{"compound": "Mg3Bi2", "system": "(0001) film, about 14 Å thick", "method": "BEEF-vdW", "ionization potential (IP) [eV]": 5.2}
{"compound": "ordered Sn0.5Si0.5", "space_group": "P6_3/mmc", "method": "HSE06 hybrid DFT", "calculated bandgap energy [eV]": 0.8}
{"compound": "La2AlSi", "space_group": "Amm2", "method": "DFT-LDA", "mean density of states in a window of roughly ±0.2 eV centred on EF [states/eV per atom]": 0.950, "mean Fermi speed [10⁵ m/s]": 2.596}
{"compound": "B11 TiAg", "space_group": "P4/nmm", "system": "(101) surface, 5.4 Å film", "method": "DFT-LDA", "remark": "doubtful", "mean density of states in a window of roughly ±0.2 eV centred on EF [states/eV per atom]": 1.064}
{"compound": "Rb2NaP", "space_group": "P6_3/mmc", "system": "(10-10) face, 4.6 Å thin film", "method": "HSE06 hybrid DFT", "remark": "doubtful: it includes the strain energy of another functional's geometry", "E_surf [J/m2]": 0.2}
{"compound": "RbWCl6", "space_group": "R-3m", "method": "PET-MAD-S 1.6 (machine-learned potential)", "bulk modulus B0 [GPa]": 14}
{"compound": "Sr2MnGe2OS6", "space_group": "P-42_1m", "system": "antimony incorporated on the germanium sublattice, 1/8 substitution", "method": "GW (G0W0@r²SCAN)", "remark": "not the ground state", "calculated occupied-unoccupied gap [eV]": 1.645}
{"compound": "Ti3NbGe8", "space_group": "C222", "system": "hafnium incorporated on the titanium sublattice (site 2 of 2), 1/6 substitution", "method": "HSE12s", "mean density of states in a window of roughly ±0.4 eV centred on EF [states/eV per atom]": 0.256}